| Compound | Case | Method | Average P–Ga bond length over 4 bonds to the defect P [angstrom] |
|---|---|---|---|
| alpha-gallium mononitride | nitrogen vacancy paired with phosphorus at the nitrogen position (VN–PN), q = 0, point group Cs | RPBE at r2SCAN's lattice | 2.231 |